Simulation summary

FeLiS2 (Pna21, no. 33) was studied in r²SCAN, where its average volume per atom equals 19.9 Å3/atom.
BiBa2Cs2I3 (R-3m, no. 166) was studied in r²SCAN+rVV10, where its ρ equals 4.63 g cm⁻³, its energy relative to the most stable decomposition products equals 25 meV/atom and its atomization energy per atom equals 3.28 eV/atom.
Within r²SCAN, CeYPt4 (F-43m) (remark: the magnetic order is undecided) is found to have a magnetization M of 0.16 μB per atom.
Within r²SCAN+rVV10, MoO2F2 (molybdenum difluoride dioxide) (R3, no. 146) is found to have an average volume per atom of 15.7 Å3/atom.
Within GGA-PBE, PtZr3 (Pm-3n, no. 223) is found to have a bulk modulus B of 131 GPa.
Within GGA-PBE, TiNb (Pm-3m) is found to have a shear modulus of 7 GPa and an E-modulus of 22 GPa. Measurements on Ti0.5Nb0.5 (alloy, β, Im-3m) find a Young's modulus of 85 GPa (polycrystal, annealed 800 °C, water quenched).
CuPt-type GaSb0.5As0.5 was studied in HSE, where its calculated smallest direct band-gap energy E_g,dir equals 0.10 eV. When GaSb0.5As0.5 (alloy, F-43m) is measured, the band gap is 0.81 eV.
SrSiO3 (Pm-3m) was studied in r²SCAN, where its calculated band gap E_g equals 3.77 eV.
Fe4NaKO7 (P63mc, no. 186) was studied in r²SCAN, where its ρ equals 3.68 g cm⁻³, its energy relative to the most stable decomposition products equals 44 meV/atom and its atomization energy per atom equals 4.83 eV/atom.
Within r²SCAN, AgPt3 (I4/mmm, no. 139) is found to have a maximum on-site magnetic moment of 0.28 μB, a volume magnetization μ_0M of 0.13 T, a modulus of the electron spin polarization P(E_F) of 12 % and a magnetic energy difference ΔE = E_other − E_FM (lowest-energy other order) of 2 meV per magnetic atom.
Within GGA-PBEsol, PaAs2 (P4/nmm, no. 129) is found to have an E_form of -0.94 eV/atom.
Within HSE, BiKO2 (Fdd2, no. 43) is found to have a calculated smallest direct band-gap energy E_g,dir of 3.68 eV.